| Crystal | Symmetry | Theory | Remark | Result |
|---|---|---|---|---|
| AgInMoO5 | C2/c | DFT (r2SCAN) | - | ∂E$_g$/∂p -131 meV/GPa; theoretical band gap volume deformation potential 3.67 eV; theoretical V(∂E$_g$^dir/∂V) 4.25 eV; incompressibility K 27.9 GPa |
| HfTiIr2Sb2 | Pm | DFT (r2SCAN) | - | ∂E$_g$/∂p 5.8 meV/GPa; theoretical band gap volume deformation potential -0.98 eV; theoretical V(∂E$_g$^dir/∂V) -0.99 eV; incompressibility K 170 GPa |
| TiEuO$_3$Cl | C2/m, No. 12 | DFT (r2SCAN) | - | ∂E$_g$/∂p 4.8 meV/GPa; theoretical band gap volume deformation potential -0.43 eV; theoretical V(∂E$_g$^dir/∂V) -0.43 eV; volume dependence of the magnetic moment, ∂ln m/∂ln V 0.11; incompressibility K 89.3 GPa |
| (C$_{12}$H$_{10}$O$_4$N$_2$)Cl$_2$ | C2, No. 5 | r²SCAN+rVV10 | - | ∂E$_g$/∂p -109 meV/GPa; theoretical band gap volume deformation potential 1.68 eV; theoretical V(∂E$_g$^dir/∂V) 1.57 eV; incompressibility K 15.3 GPa |
| SmLiO$_2$ | P2$_1$/c, No. 14 | DFT (r2SCAN) | 4f levels left out | ∂E$_g$/∂p -12.0 meV/GPa; theoretical band gap volume deformation potential 1.39 eV; theoretical V(∂E$_g$^dir/∂V) 1.84 eV; incompressibility K 115 GPa |
| Sr2ZnMoN4 | Pmmn | DFT (r2SCAN) | - | ∂E$_g$/∂p 5.6 meV/GPa; theoretical band gap volume deformation potential -0.57 eV; theoretical V(∂E$_g$^dir/∂V) -0.27 eV; incompressibility K 102 GPa |
| C$_{14}$H$_{18}$Br$_2$N$_2$Pd | P$\bar{1}$, No. 2 | r²SCAN+rVV10 | - | ∂E$_g$/∂p 29.4 meV/GPa; theoretical band gap volume deformation potential -0.34 eV; theoretical V(∂E$_g$^dir/∂V) -0.51 eV; incompressibility K 11.4 GPa |
| GeB$_3$ | Imma, No. 74 | DFT (r2SCAN) | - | ∂E$_g$/∂p -0.1 meV/GPa; theoretical band gap volume deformation potential 0.02 eV; theoretical V(∂E$_g$^dir/∂V) -0.02 eV; incompressibility K 152 GPa |
| Bi4Ge3O12 | I-43d | DFT (r2SCAN) | - | ∂E$_g$/∂p 21.6 meV/GPa; theoretical band gap volume deformation potential -1.24 eV; theoretical V(∂E$_g$^dir/∂V) -1.13 eV; incompressibility K 57.4 GPa |
| ordered Ge$_{0.75}$Si$_{0.25}$ | P$\bar{4}$m2, No. 115 | DFT (r2SCAN) | - | ∂E$_g$/∂p 42.8 meV/GPa; theoretical band gap volume deformation potential -3.34 eV; incompressibility K 78.0 GPa |
| SrAgSe$_2$O$_6$ | C2/c, No. 15 | DFT (r2SCAN) | - | ∂E$_g$/∂p 4.6 meV/GPa; theoretical band gap volume deformation potential -0.19 eV; theoretical V(∂E$_g$^dir/∂V) -0.31 eV; volume dependence of the magnetic moment, ∂ln m/∂ln V -0.04; incompressibility K 41.6 GPa |
| VW$_3$P$_6$O$_{24}$ | P1, No. 1 | r²SCAN+U | - | ∂E$_g$/∂p 7.5 meV/GPa; theoretical band gap volume deformation potential -0.45 eV; theoretical V(∂E$_g$^dir/∂V) 0.51 eV; volume dependence of the magnetic moment, ∂ln m/∂ln V 0.14; incompressibility K 59.9 GPa |